clean NiSi(010) (Pnma setting, b the shortest axis), surface Si atom (bonded to 4 Ni and Si, and to Hf of the adsorbate; 0.2 Å above the adsorbate-free surface's top heavy atom) beside intact adsorbed Hf(NMe2)4, adsorption density 0.44 nm⁻²
functional: r²SCAN+rVV10
remark: the thin slab distorts; the surface is metastable, as it has a lower form; partly dissociated, with a bond stretched by over 18%
minimum bond distance r$_{min}$(Si–Ni): 2.28 Å
longest Si–Ni bond length: 2.46 Å
Si–Si bond length: 2.49 Å
interatomic distance of the Si-Hf bond (substrate to adsorbate): 2.96 Å